| Compound | Symmetry | Case | Theory | Remark | Result |
|---|---|---|---|---|---|
| ZrSi2 | Cmcm | P trapped at a vacancy of Si, the lowest of the inequivalent Si sites, P next to 2 Si and 6 Zr, including the vacancy's formation, P taken from P2 gas, removed Si referred to the pure element | r²SCAN | not checked against measurements | solution energy (without zero-point energy) -1.05 eV; solution energy (with zero-point energy) -1.02 eV |
| nickel disilicide | Fm-3m, #225 | Re replacing Ni, element-rich limits at μ<sub>i</sub> = μ<sub>i</sub>(pure element) or where a vacancy formation energy reaches zero, other compounds neglected | PBEsol on r2SCAN geometries | not checked against measurements | solution energy (Ni-rich, Re from bulk Re) 0.77 eV; solution energy (Si-rich, Re from bulk Re) -0.59 eV |
| interstitial Sn atom in amorphous hydrogenated silicon carbonitride, a-SiCN:H, containing 21 at.% H | - | charge +1, Fermi level at the gap centre, ⟨lowest-energy site⟩ averaged over the simulation cells | r²SCAN | not checked against measurements; the glass is a bond-switching model; the guest binds to a flaw of the glass in some cells; the glass settled further in some cells; charge or spin leaves the guest in some cells | solution energy (against bulk Sn) 2.36 eV; solution energy (against a free Sn atom) -0.77 eV |
| rhodium aluminide | Pm-3m, #221 | Ni replacing Rh | RPBE on r2SCAN geometries | not checked against measurements | solution energy (against bulk Ni and bulk Rh) 1.16 eV |